First-principles data

crystal & space group & functional & result \\
\hline
monoclinic Sr$_{2}$Cu$_{2}$HfSe$_{5}$ & C2/m & DFT-r2SCAN & shortest Cu–Se bond length 2.41 Å; shortest Hf–Se bond length 2.69 Å; shortest Sr–Se bond length 3.04 Å \\
tetragonal Fe$_{2}$RhAu & I4/mmm & r2SCAN + spin-orbit coupling & magnetocrystalline anisotropy constant 1.23 MJ/m³; MCA energy 0.21 meV per magnetic atom; anisotropy field 2.1 T; magnetic hardness parameter √(K/(μ₀M_s²)) 0.84; upper bound on (BH)_max 440 kJ/m³; spin magnetization μ₀M 1.49 T \\
monoclinic AgSb$_{4}$ & P2$_{1}$/c & r2SCAN+rVV10 & resistivity–mean free path product along the worst axis 37.3 ×10⁻¹⁶ Ω m² \\
LaPdSn5 & P4/mmm & DFT-r2SCAN & interband ε$_{2}$ at 0.5 eV 95; interband ε$_{2}$ at 0.75 eV 91; interband ε$_{2}$ at 1 eV 60; interband ε$_{2}$ at 1.25 eV 48; interband ε$_{2}$ at 1.5 eV 36; interband ε$_{2}$ at 2 eV 24 \\
rhombohedral Nb$_{3}$MnFe$_{8}$ & R3m & r2SCAN + spin-orbit coupling & magnetocrystalline anisotropy constant 0.19 MJ/m³; MCA energy 0.022 meV per magnetic atom; anisotropy field 0.33 T; magnetic hardness parameter √(K/(μ₀M_s²)) 0.34; upper bound on (BH)_max 299 kJ/m³; spin magnetization μ₀M 1.46 T \\
rhombohedral MgHf$_{2}$ZrRh$_{4}$ & R$\bar{3}$m & DFT-r2SCAN & shortest Zr–Rh bond length 2.73 Å; shortest Hf–Rh bond length 2.74 Å; shortest Mg–Rh bond length 2.82 Å \\
tetragonal Ba$_{2}$ThMoO$_{6}$ & I4/m & r2SCAN+U & abs(m$_{spin}$) on Mo (SOC) 1.10 Bohr magnetons \\
monoclinic InF$_{4}$ & C2/m & DFT-HSE06 & calculated smallest direct gap 6.51 eV; calculated E$_{g}$^SOC 6.49 eV \\